formula	space group	system	theory	cell volume per atom [Å³/atom]
Ca16Pd3SnO24	R-3	-	r²SCAN	12.8
Ta<sub>3</sub>CN	Pnma	no spin	r²SCAN+rVV10	12.2
wolframite-type ReMnO<sub>4</sub>	-	-	r²SCAN+U	11.4
K6(CO3)2(O2)	P1	-	r²SCAN	16.7